LAK on r2SCAN geometries gives an O atom (of a hydroxyl; neighbours Zn at 1.98 Å (which has 4 O), In at 2.20 Å (6 O), In at 2.46 Å (6 O); H at 0.980 Å; 0.98 Å from the defect) at interstitial H (charge +1; as a hydroxyl; nearest metals Zn at 2.4 Å, In at 2.7 Å, In at 2.9 Å, Zn at 2.9 Å and In at 2.9 Å) in amorphous InGaZnO4 (remark: such values missed their lab check; a learned potential made the glass; includes a lasting rearrangement of the glass) a ¹⁷O QCC (C_Q) of -6.26 MHz and a quadrupole asymmetry parameter η of 0.24.